LiBePdBr$_5$ in Pm, compare: mixture
functional: PBE against the same mixture
energy in PBE above the mixture of its competing phases: 27 meV per atom

Ba3TiO5 in Amm2
functional: HSE06
calculated band gap: 3.41 eV